Compound & System & Theory & Result \\
\hline
BCl2OH + H2O → BCl(OH)2 + HCl (gas-phase protonolysis) & - & ωB97X-D3(BJ) & new B–O bond length in the first product 1.35 Å; Mayer bond index for the B-O bond formed in the first product 1.48; charge on B in the first product from Hirshfeld population analysis 0.27 e; length of the newly formed H–Cl bond in the second product 1.28 Å; MBO(H–Cl) for the new bond in the second product 0.99 \\
monoclinic HfO2 & Va_{O}–Zr_{Hf} center, charge -1, spin 1/2, on the O site with 4 Hf at a mean 2.20 Å, about C1 symmetry, nucleus: O with 4 Hf at 2.12 to 2.26 Å, 3.89 Å from the atom with the most spin & DFT-HSE06 & p-projected spin magnetization within the atom's PAW sphere 0.010 electrons \\